DFT results

Q: What does rev-vdW-DF2 give for Ir(EtCp)(cod) adsorbed on Ir(111) precovered with 7.4 O per nm² (1.61 nm² cell, cod: 1,5-cyclooctadiene) (remark: this method missed its lab check on clean surfaces; includes a transfer of charge that depends on the cell, and is probably overstated)?
A: The adsorption energy (negative if bound) is -1.34 eV.

Task: estimate the r2SCAN with semicore states result for an O atom (bonded to 1 In, 1 Ga and 2 Zn at 1.88 to 2.24 Å) in amorphous InGaZnO_x (In/Ga/Zn molar ratio 2/2/1) (no defects, quench #5) (remark: such values missed their lab check; a learned potential made the glass).
Answer: quadrupole coupling C_Q of ¹⁷O 4.12 MHz

Task: estimate the r2SCAN+rVV10 result for a single ruthenium adatom on Mo(110) whose surface layer is a quarter Au (remark: not checked against measurements; the added element's arrangement is assumed).
Answer: hopping diffusion barrier in the easiest direction 1.457 eV and barrier for exchange with a surface atom 0.799 eV

Q: What does ωB97M-V//ωB97X-D3(BJ) give for the gas-phase dissociative ionization e⁻ + Zr(CH2SiMe3)Cl3 → Zr(CH2SiMe3)Cl2 + Cl⁺ + 2 e⁻ (remark: not checked against measurements)?
A: The thermochemical threshold energy at 0 K is 18.10 eV.

Task: estimate the LAK + Boltzmann transport with a constant mean free path result for shandite-type Rh$_{3}$Pb$_{2}$S$_{2}$ (cell and coordinates from the r²SCAN meta-GGA) (remark: the same calculation in r2SCAN missed its lab check).
Answer: apparent carrier density from the size of the mean Hall coefficient at 295 K 1.33 ×10²² cm⁻³ and Hall mobility at 295 K per nm of mean free path 1.96 cm²/(V s)

Q: What does ωB97M-V//ωB97X-D3(BJ) give for the gas-phase dissociative electron attachment e⁻ + Ga(NMe2)3 → Ga(NMe2)2⁻ + NMe2 (remark: not checked against measurements)?
A: The thermochemical threshold energy at 0 K is 1.49 eV.

Q: What does r2SCAN give for interstitial W in Ti2N in P42/mnm (remark: not checked against measurements; it pushes an atom of Ti off its site)?
A: The solution energy (against bulk W) is 6.50 eV.

Q: What does HSE06 ΔSCF on r2SCAN+rVV10 geometries give for an O atom (in ClMoO2; bonded to Mo, and to Y of the surface) of reacted MoO2Cl2 (split into ClMoO2 (on O and Y) and Cl (on Y)) on pristine bixbyite-type Y$_{2}$O$_{3}$(111) (adsorbed at an areal density of 0.52/nm²) (remark: its lab check passed, but had no case like this; other products may be lower; less sure, as electrons probably drifted into a level that the hole pulls down)?
A: The core-level O 1s binding energy (from the vacuum level of the adsorbate-free surface, calibrated to one measured line) is 534.96 eV and the core-level O 1s binding-energy shift (relative to the substrate's own line) is 1.21 eV.

Task: estimate the rev-vdW-DF2 result for the elementary step cyclo[C(CH$_{3}$)CH$_{2}$CH$_{2}$CH$_{2}$CH]* → cyclo[C(CH$_{3}$)CH$_{2}$CH$_{2}$CHCH]* + H* on the Pt(111) surface.
Answer: C-H distance in the transition state (breaking bond) 1.50 Å, magnitude of the transition state's imaginary frequency (rigid slab) 774 cm-1, net Bader charge on the adsorbate in the transition state 0.24 e and zero-point correction to the forward barrier -0.15 eV

Task: estimate the r2SCAN result for Cl interstitial defect in a low-density amorphous InGaZnO$_{4}$ network (4.75 g cm⁻³) (charge -1, as a chloride ion, with Cl bonded to Zn at 2.28 Å, In at 2.83 Å, In at 2.98 Å) (remark: a learned potential made the glass).
Answer: highest harmonic wavenumber of the defect's atoms, with the host held 249 cm-1 and Bader charge of that Cl -0.66 e

Task: estimate the rev-vdW-DF2 result for the TS for H penetration into the Al/Rh-terminated RhAl(110) surface (the most weakly bound atom of an adsorbed layer of 10.6 H atoms/nm² (8 per cell), with the others left on the surface, between its most stable site up to 2.15 Å deep and that 2.15 to 4.3 Å deep).
Answer: height of H above the clean surface's top atoms -2.23 Å, distance from H to the nearest Rh 1.67 Å, distance from H to the nearest Al 1.78 Å, distance from H to the nearest other H of the layer 3.46 Å and Bader charge of H -0.48 e

Q: What does harmonic transition-state theory on optB88-vdW//rev-vdW-DF2 give for acac loss from adsorbed SiI$_{2}$OC(CH$_{3}$)(CHC(CH$_{3}$)(O)), giving acac* + SiI$_{2}$*, on Ni/Si-terminated NiSi(111) (acac: acetylacetonate) (remark: the same calculation in rev-vdW-DF2 missed its lab check on barriers)?
A: The log10 of the forward rate constant in s⁻¹ (200 °C) is 4.7, the log10 of the forward rate constant in s⁻¹ (300 °C) is 6.3 and the log10 of the forward rate constant in s⁻¹ (400 °C) is 7.4.

Q: What does r2SCAN-D4//ωB97X-D3(BJ) give for the gas-phase dissociative electron attachment e⁻ + Hacnac → CH3C(O)CHC(CH3)NH⁻ + CH3 (parent molecule: 4-methylamino-3-penten-2-one) (remark: not checked against measurements)?
A: The thermochemical threshold energy at 0 K is 0.84 eV.

Task: estimate the r2SCAN result for an In atom (bonded to 6 O; 3.99 Å from the defect) at an O vacancy holding two H (charge +2; as one H on metal and a hydroxyl; the missing O was bonded to 2 In and 1 Ga; nearest metals Ga at 1.9 Å, In at 2.3 Å, In at 2.3 Å, Ga at 3.6 Å and In at 3.7 Å) in a-InGaO (In:Ga = 1:1) (remark: not checked against measurements; a learned potential made the glass; without the cell's charged background, about 0.2 eV higher per unit of positive charge; with the core hole its sign may differ).
Answer: initial-state In 1s binding-energy shift (relative to its element's mean in the defect-free film) 0.26 eV and initial-state In 1s binding-energy shift (relative to the same atom without the defect) 0.12 eV

Task: estimate the harmonic transition-state theory on rev-vdW-DF2 result for the reaction C2H4* → CH2CH* + H* on Co/Si-terminated CoSi2(110) (remark: this method missed its lab check on barriers).
Answer: log10 of the forward rate constant in s⁻¹ (200 °C) 2.6, log10 of the forward rate constant in s⁻¹ (300 °C) 4.4, log10 of the forward rate constant in s⁻¹ (400 °C) 5.7, log10 of the backward rate constant in s⁻¹ (300 °C, per site at unit coverages) 6.1 and log10 of the reaction probability per collision from the gas (300 °C) -0.8

Q: What does HSE06//r2SCAN+rVV10 give for initially bare α-quartz SiO2(0001), closed by siloxane bridges, after replacing 1.4 O per nm² by 2 F each (1.44 nm² cell)?
A: The shift of the vacuum level from the unmodified surface (against the potential deep in the slab) is 0.15 eV.